| Formula | Space group | Functional | Result |
|---|---|---|---|
| Sc$_{8}$SnBi$_{3}$ | I4mm | PBEsol | density of states N(E) averaged over approximately E$_{F}$ ± 0.4 eV 0.869 states/eV per atom; ΔE$_{mix}$ vs. P4/nmm Sc$_{2}$Sn and P4/nmm Sc$_{2}$Bi -7.356 meV per atom |
| CaAuAl$_{4}$Ge$_{2}$ | R-3m | r2SCAN+SOC | density of states N(E) averaged over approximately E$_{F}$ ± 0.4 eV 0.191 states/eV per atom |